Relaxed structures from a DFT study of Se on P's site at the In core of the 90° Shockley partial in InP (F-43m)

They can include metastable forms and reference structures, such as a clean host or a free molecule. Learned potentials proposed many of the starting structures, and made any amorphous part.

The defect in the dipole's cell (In288P287Se, net moment 1 μB), relaxed in r2SCAN:
576
Lattice="20.4103 -20.5032 0.021 22.9027 20.5032 -0.0398 0 0 16.707" pbc="T T T"
In 23.611 -16.656 0.013
P 16.278 -14.092 0.013
In 18.697 -13.24 0.011
P 11.415 -10.669 0.024
P 18.673 -10.677 0.006
P 21.135 -7.264 0.002
P 28.3 -7.27 -0.002
In 8.945 -6.378 0.014
In 23.546 -6.401 -0.001
In 30.7 -6.432 0.017
P 30.774 -3.872 0.001
P 37.686 -3.924 -0.004
P 8.844 -3.82 0.01
In 3.956 -2.98 0.007
In 18.932 -2.988 -0.003
In 1.11 0.429 0.012
In 8.167 0.422 0.028
P 36.876 2.935 -0.003
P 22.078 2.991 -0.014
In 39.286 3.849 -0.022
In 17.401 3.918 -0.012
In 24.498 3.865 -0.016
P 24.602 6.421 -0.009
P 31.883 6.359 0.035
P 17.448 6.455 -0.001
In 34.306 7.247 -0.005
In 19.842 7.291 -0.008
In 27.024 7.264 -0.002
P 12.648 9.798 -0.019
P 19.842 9.839 0
P 27.052 9.826 -0.007
In 15.043 10.634 0.025
In 22.239 10.696 -0.011
In 29.471 10.681 0.006
P 29.435 13.245 -0.014
P 22.181 13.252 -0.015
In 17.387 14.034 -0.007
In 24.584 14.104 -0.021
P 24.452 16.66 -0.034
In 19.631 17.497 -0.029
P 3.536 -0.441 0.072
In 31.874 3.775 0.103
P 15.003 13.178 0.078
In 14.645 0.617 0.163
In 33.174 -3.071 0.263
P 33.924 -0.617 0.877
In 12.101 0.686 1.249
P 35.999 -0.617 1.767
P 12.744 -3.717 1.93
In 12.668 -6.314 2.03
P 30.039 -0.496 1.996
In 25.388 0.444 1.99
P 11.429 3.041 2.012
In 6.752 3.898 2.034
In 13.787 3.965 2.026
In 9.064 7.282 2.029
P 17.621 -17.508 2.097
In 20.029 -16.649 2.101
P 19.911 -14.094 2.096
P 27.083 -14.062 2.07
In 15.026 -13.27 2.102
In 22.315 -13.241 2.093
P 15.035 -10.687 2.097
P 22.284 -10.685 2.089
P 29.449 -10.682 2.076
In 31.858 -9.895 2.084
In 10.213 -9.772 2.117
In 17.462 -9.828 2.097
In 24.683 -9.822 2.088
P 31.844 -7.36 2.087
P 17.516 -7.258 2.1
P 24.719 -7.268 2.085
P 10.226 -7.18 2.104
In 19.944 -6.408 2.093
In 27.12 -6.422 2.082
P 27.224 -3.866 2.072
P 5.212 -3.821 2.109
P 20.099 -3.846 2.096
In 36.513 -3.125 2.102
In 22.526 -2.969 2.078
In 29.621 -3.034 2.085
In 7.629 -2.925 2.124
In 15.282 -2.944 2.068
P 15.919 -0.45 2.109
P 22.944 -0.429 2.059
In 4.773 0.434 2.137
In 18.304 0.434 2.102
In 40.845 0.445 2.052
P 4.392 2.979 2.076
P 18.515 2.989 2.079
P 25.712 2.991 2.06
In 35.543 3.712 2.086
In 28.171 3.82 2.068
In 20.913 3.86 2.08
P 35.507 6.316 2.071
P 21.009 6.415 2.083
P 28.244 6.39 2.079
P 13.843 6.49 2.075
In 30.679 7.236 2.128
In 16.252 7.274 2.087
In 23.411 7.282 2.082
P 16.245 9.815 2.109
P 23.436 9.84 2.081
P 30.703 9.82 2.095
In 18.636 10.67 2.09
In 25.847 10.696 2.08
P 18.582 13.219 2.091
P 25.807 13.258 2.073
In 20.968 14.089 2.075
In 28.22 14.122 2.075
P 20.834 16.643 2.06
In 23.219 17.512 2.053
P 22.843 20.058 2.053
In 34.225 -6.53 2.212
P 7.232 -0.385 2.242
P 33.034 2.878 2.239
P 34.164 -3.998 2.383
In 32.358 0.398 2.635
Se 12.351 -0.441 3.834
In 28.832 0.424 4.035
In 37.099 0.42 3.995
In 11.579 -3.058 4.103
P 26.443 -0.441 4.129
P 39.582 -0.438 4.078
P 14.932 3.036 4.116
P 7.881 3.1 4.146
In 39.283 3.836 4.139
In 10.268 3.938 4.124
P 10.261 6.475 4.117
P 24.433 16.648 4.146
In 19.637 17.527 4.139
P 21.226 -17.519 4.187
In 23.623 -16.659 4.188
P 16.275 -14.104 4.184
P 23.505 -14.106 4.182
In 25.898 -13.25 4.174
In 18.694 -13.248 4.183
P 11.419 -10.681 4.197
P 18.676 -10.687 4.18
P 25.853 -10.7 4.174
In 28.25 -9.871 4.168
In 13.831 -9.775 4.175
In 21.089 -9.833 4.177
P 21.139 -7.274 4.175
P 28.248 -7.332 4.171
P 13.858 -7.184 4.155
In 30.66 -6.588 4.181
In 16.311 -6.375 4.184
In 23.545 -6.404 4.17
In 9.011 -6.272 4.197
P 30.639 -4.068 4.157
P 37.701 -3.9 4.202
P 16.436 -3.807 4.191
P 23.685 -3.849 4.165
P 9.018 -3.655 4.203
In 3.93 -2.99 4.188
In 18.908 -2.967 4.178
In 26.092 -2.987 4.159
P 3.538 -0.447 4.181
P 19.36 -0.433 4.236
In 1.129 0.433 4.16
In 21.796 0.439 4.176
In 14.865 0.495 4.192
P 29.359 2.946 4.179
P 22.091 2.989 4.164
P 36.85 2.969 4.157
In 17.342 3.859 4.16
In 24.512 3.856 4.153
P 17.415 6.408 4.177
P 24.617 6.419 4.163
P 31.878 6.351 4.238
In 34.309 7.23 4.165
In 12.655 7.295 4.166
In 19.814 7.261 4.17
In 27.038 7.277 4.164
P 12.641 9.829 4.171
P 19.829 9.814 4.174
P 27.076 9.847 4.164
In 15.05 10.62 4.206
In 22.225 10.682 4.17
In 29.497 10.722 4.175
P 22.172 13.237 4.164
P 29.494 13.305 4.161
In 17.389 14.051 4.185
In 24.572 14.094 4.159
In 31.858 3.767 4.322
P 15.023 13.156 4.255
In 8.324 0.581 4.364
In 32.929 -3.116 4.462
P 32.248 -0.635 5.106
In 10.753 0.607 5.731
P 30.17 -0.636 5.947
P 36.126 -0.494 6.144
In 29.582 -3.127 6.232
In 40.825 0.432 6.163
In 25.36 0.458 6.245
P 11.449 3.033 6.18
In 20.9 3.845 6.248
In 13.835 3.876 6.244
In 28.137 3.853 6.242
P 13.836 6.424 6.239
In 9.066 7.276 6.22
In 23.408 7.268 6.25
P 25.798 13.241 6.245
In 20.968 14.096 6.25
In 28.209 14.1 6.246
P 20.832 16.653 6.231
In 23.218 17.523 6.233
P 22.858 20.073 6.206
P 17.6 -17.517 6.27
In 20.014 -16.662 6.274
P 19.901 -14.103 6.274
P 27.084 -14.07 6.274
In 22.307 -13.251 6.271
In 15.068 -13.227 6.273
P 15.051 -10.657 6.26
P 22.276 -10.693 6.269
P 29.45 -10.684 6.258
In 31.853 -9.873 6.285
In 10.215 -9.777 6.285
In 17.477 -9.818 6.267
In 24.674 -9.831 6.259
P 17.528 -7.256 6.259
P 24.705 -7.278 6.262
P 31.843 -7.337 6.293
P 10.226 -7.185 6.283
In 27.108 -6.452 6.262
In 19.954 -6.407 6.261
In 12.667 -6.318 6.271
P 20.105 -3.85 6.256
P 27.187 -3.9 6.258
P 5.191 -3.849 6.269
P 12.738 -3.718 6.287
In 22.531 -2.978 6.256
In 36.5 -3.037 6.272
In 7.593 -2.925 6.288
In 15.253 -2.914 6.292
P 6.994 -0.432 6.321
P 22.951 -0.44 6.259
In 4.618 0.426 6.303
In 18.134 0.438 6.314
P 4.381 2.982 6.262
P 18.489 2.982 6.255
P 25.693 3.003 6.251
In 35.634 3.838 6.281
In 6.753 3.885 6.264
P 21.003 6.404 6.256
P 28.234 6.414 6.26
P 35.554 6.403 6.257
In 16.234 7.255 6.271
In 30.667 7.261 6.304
P 16.241 9.799 6.293
P 23.433 9.827 6.255
P 30.699 9.838 6.271
In 18.634 10.655 6.263
In 25.844 10.68 6.253
P 18.589 13.203 6.263
In 34.234 -6.522 6.358
P 15.656 -0.373 6.422
P 33.216 2.937 6.418
P 34.184 -3.983 6.466
In 33.823 0.449 6.815
P 10.564 -0.453 8.076
In 29.126 0.43 8.179
In 37.35 0.396 8.189
In 25.892 -13.203 8.346
P 25.872 -10.655 8.348
In 28.276 -9.823 8.344
P 13.893 -7.231 8.334
In 16.333 -6.396 8.35
P 16.478 -3.838 8.342
P 23.692 -3.841 8.347
In 18.929 -2.988 8.349
In 26.1 -2.961 8.34
In 11.257 -2.923 8.284
P 19.366 -0.454 8.345
P 39.744 -0.451 8.292
P 26.634 -0.435 8.26
In 21.773 0.443 8.327
P 7.938 2.983 8.327
P 22.076 2.991 8.341
P 29.394 2.974 8.307
P 15.014 3.11 8.343
In 39.286 3.849 8.331
In 10.297 3.896 8.283
In 24.496 3.865 8.338
P 10.257 6.44 8.3
P 24.601 6.42 8.346
In 34.306 7.247 8.35
In 12.656 7.258 8.328
In 19.838 7.288 8.347
P 12.648 9.795 8.336
P 27.052 9.826 8.347
In 22.237 10.695 8.343
P 29.434 13.244 8.342
P 22.18 13.251 8.339
In 17.387 14.034 8.347
In 24.583 14.104 8.335
P 24.451 16.659 8.32
In 19.631 17.497 8.325
P 21.217 -17.52 8.364
In 23.611 -16.657 8.367
P 16.278 -14.092 8.366
P 23.51 -14.098 8.359
In 18.696 -13.24 8.364
P 11.415 -10.669 8.379
P 18.673 -10.677 8.36
In 13.84 -9.806 8.355
In 21.088 -9.825 8.357
P 21.135 -7.264 8.356
P 28.3 -7.271 8.351
In 8.943 -6.378 8.375
In 23.546 -6.401 8.352
In 30.7 -6.432 8.37
P 30.773 -3.872 8.355
P 37.686 -3.925 8.35
P 8.842 -3.821 8.377
In 3.955 -2.981 8.368
P 3.537 -0.442 8.426
In 1.111 0.428 8.364
In 8.169 0.41 8.407
P 36.875 2.935 8.351
In 17.39 3.91 8.351
P 17.445 6.449 8.356
P 31.883 6.359 8.39
In 27.024 7.263 8.352
P 19.841 9.836 8.354
In 15.042 10.633 8.381
In 29.47 10.68 8.362
P 15.003 13.177 8.432
In 31.874 3.775 8.457
In 33.173 -3.07 8.616
In 14.54 0.605 8.559
P 33.924 -0.617 9.231
In 12.059 0.602 9.836
P 36 -0.616 10.123
P 12.753 -3.724 10.289
In 25.389 0.444 10.342
P 19.911 -14.094 10.45
P 27.083 -14.059 10.42
In 22.316 -13.241 10.446
P 15.035 -10.687 10.45
P 22.284 -10.684 10.442
P 29.449 -10.682 10.428
In 31.858 -9.894 10.439
In 17.461 -9.826 10.45
In 24.684 -9.822 10.441
P 31.844 -7.36 10.441
P 24.719 -7.268 10.438
In 19.943 -6.407 10.445
In 27.12 -6.422 10.435
In 12.668 -6.305 10.389
P 27.224 -3.866 10.426
P 20.096 -3.846 10.448
In 22.523 -2.969 10.431
In 29.62 -3.034 10.439
In 15.279 -2.927 10.413
P 30.039 -0.496 10.35
P 22.946 -0.429 10.409
In 40.846 0.445 10.405
P 4.391 2.979 10.428
P 11.429 3.042 10.374
P 18.514 2.984 10.435
P 25.713 2.991 10.413
In 35.543 3.712 10.439
In 28.171 3.82 10.421
In 6.752 3.9 10.388
In 20.908 3.858 10.435
In 13.79 3.951 10.403
P 35.507 6.316 10.425
P 21.008 6.413 10.437
P 28.245 6.391 10.433
P 13.843 6.48 10.434
In 9.065 7.281 10.382
In 16.249 7.27 10.445
In 23.41 7.281 10.436
P 23.436 9.84 10.435
P 30.704 9.821 10.449
In 18.635 10.668 10.444
In 25.847 10.697 10.435
P 18.582 13.218 10.444
P 25.808 13.258 10.427
In 20.967 14.088 10.429
In 28.222 14.124 10.434
P 20.833 16.642 10.413
In 23.218 17.511 10.407
P 22.843 20.058 10.405
P 17.621 -17.507 10.45
In 20.029 -16.649 10.454
In 15.027 -13.27 10.456
In 10.213 -9.768 10.472
P 17.515 -7.256 10.452
P 10.228 -7.178 10.46
P 5.217 -3.819 10.465
In 36.513 -3.124 10.455
In 7.636 -2.92 10.504
P 15.91 -0.441 10.464
In 4.772 0.434 10.492
In 18.284 0.43 10.458
In 30.679 7.237 10.482
P 16.245 9.812 10.464
In 34.225 -6.53 10.566
P 7.225 -0.382 10.614
P 33.035 2.877 10.593
P 34.164 -3.997 10.736
In 32.358 0.398 10.989
P 12.331 -0.426 12.213
In 37.102 0.421 12.348
In 11.637 -2.888 12.445
P 39.585 -0.438 12.432
In 28.832 0.424 12.389
P 21.225 -17.518 12.54
In 23.622 -16.659 12.54
P 16.276 -14.103 12.538
P 23.505 -14.105 12.535
In 18.694 -13.247 12.536
In 25.898 -13.249 12.526
P 18.675 -10.685 12.533
P 25.853 -10.699 12.527
In 28.25 -9.871 12.52
In 13.831 -9.773 12.529
In 21.089 -9.832 12.531
P 21.138 -7.273 12.528
P 28.248 -7.331 12.524
P 13.859 -7.185 12.508
In 30.66 -6.586 12.534
In 16.309 -6.369 12.536
In 23.544 -6.404 12.524
P 30.64 -4.066 12.511
P 16.43 -3.804 12.541
P 23.683 -3.848 12.518
In 3.93 -2.991 12.542
In 18.9 -2.968 12.53
In 26.091 -2.987 12.512
P 3.533 -0.448 12.534
P 26.442 -0.441 12.482
In 1.127 0.433 12.513
In 14.724 0.408 12.54
In 21.799 0.439 12.526
P 29.36 2.946 12.533
P 14.93 2.976 12.471
P 22.094 2.989 12.516
P 36.851 2.969 12.511
P 7.875 3.11 12.498
In 17.32 3.838 12.513
In 39.284 3.837 12.493
In 10.266 3.943 12.473
In 24.514 3.857 12.505
P 17.412 6.393 12.53
P 24.619 6.42 12.516
P 10.259 6.482 12.473
In 34.309 7.231 12.519
In 12.654 7.295 12.52
In 19.808 7.255 12.523
In 27.04 7.28 12.517
P 12.641 9.831 12.524
P 19.827 9.809 12.527
P 27.08 9.85 12.518
In 22.223 10.679 12.523
In 29.501 10.731 12.529
P 22.171 13.236 12.517
P 29.506 13.314 12.514
In 17.39 14.051 12.538
In 24.572 14.093 12.512
P 24.432 16.648 12.499
In 19.637 17.528 12.492
P 11.419 -10.681 12.55
In 9.025 -6.24 12.55
P 37.701 -3.9 12.556
P 9.063 -3.632 12.557
P 19.37 -0.437 12.579
P 31.879 6.351 12.592
In 15.05 10.621 12.559
P 15.023 13.156 12.609
In 8.343 0.593 12.733
In 31.858 3.767 12.676
In 32.93 -3.115 12.815
P 32.248 -0.635 13.46
In 10.832 0.589 13.98
P 30.17 -0.635 14.302
P 36.128 -0.493 14.497
In 40.826 0.433 14.517
P 11.435 3.03 14.535
P 17.601 -17.516 14.624
In 20.015 -16.661 14.627
P 19.901 -14.102 14.627
P 27.081 -14.063 14.629
In 22.308 -13.251 14.624
In 15.068 -13.226 14.627
P 15.051 -10.655 14.614
P 22.276 -10.692 14.622
P 29.449 -10.679 14.612
In 31.853 -9.87 14.636
In 10.216 -9.772 14.636
In 17.477 -9.816 14.62
In 24.675 -9.831 14.613
P 17.527 -7.253 14.612
P 24.705 -7.278 14.615
P 31.843 -7.334 14.646
P 10.229 -7.182 14.633
In 27.108 -6.452 14.615
In 19.952 -6.406 14.615
In 12.667 -6.307 14.617
P 27.187 -3.9 14.611
P 5.197 -3.846 14.619
P 20.102 -3.85 14.608
P 12.741 -3.719 14.626
In 29.582 -3.126 14.586
In 22.528 -2.977 14.609
In 36.501 -3.037 14.626
In 7.603 -2.922 14.615
P 22.951 -0.439 14.613
In 25.36 0.459 14.599
P 4.378 2.984 14.615
P 18.494 2.981 14.604
P 25.694 3.003 14.605
In 20.902 3.845 14.599
In 35.635 3.839 14.634
In 6.748 3.892 14.611
In 13.822 3.866 14.565
In 28.137 3.853 14.595
P 13.837 6.418 14.589
P 21.004 6.404 14.609
P 28.235 6.415 14.613
P 35.555 6.403 14.611
In 9.064 7.281 14.571
In 16.233 7.252 14.618
In 23.409 7.269 14.602
P 16.241 9.797 14.645
P 23.434 9.828 14.608
P 30.7 9.84 14.623
In 18.634 10.654 14.615
In 25.845 10.682 14.605
P 18.589 13.203 14.617
P 25.8 13.242 14.598
In 20.968 14.096 14.603
In 28.212 14.103 14.594
P 20.832 16.653 14.585
In 23.218 17.523 14.586
P 22.858 20.073 14.561
In 34.235 -6.52 14.711
In 15.248 -2.922 14.651
P 6.984 -0.433 14.667
P 15.689 -0.387 14.748
In 4.615 0.427 14.654
In 18.147 0.437 14.651
In 30.667 7.263 14.657
P 34.184 -3.982 14.819
P 33.216 2.937 14.772
In 33.825 0.45 15.167
P 10.542 -0.458 16.35
In 29.124 0.43 16.533
In 37.351 0.396 16.542
In 11.257 -2.919 16.605
P 39.745 -0.451 16.646
P 26.633 -0.435 16.615
In 10.289 3.908 16.624
P 21.217 -17.52 16.718
P 23.509 -14.098 16.713
In 25.892 -13.202 16.702
P 25.872 -10.655 16.704
In 13.84 -9.805 16.71
In 21.088 -9.825 16.71
In 28.276 -9.821 16.698
P 13.892 -7.229 16.683
In 16.334 -6.399 16.706
P 16.48 -3.84 16.703
P 23.692 -3.841 16.7
In 26.1 -2.961 16.693
P 19.37 -0.454 16.695
In 21.777 0.443 16.682
P 7.933 2.99 16.678
P 29.394 2.974 16.661
P 15.02 3.131 16.68
P 10.257 6.448 16.654
In 12.657 7.261 16.672
